Computed values

Formula	Symmetry	Case	Theory	Surface energy γ [J m-2]
ordered CuTe0.25S0.75 (010) surface	No. 31	-	r2SCAN meta-GGA	0.40
yttrium cobalt germanide (Y3Co2Ge7)	No. 65	(111) face, no spin	r2SCAN meta-GGA	1.17